- CaCo2P2 (space group I4/mmm): DFT-LDA total magnetic moment per atom 0.2 μ_B/atom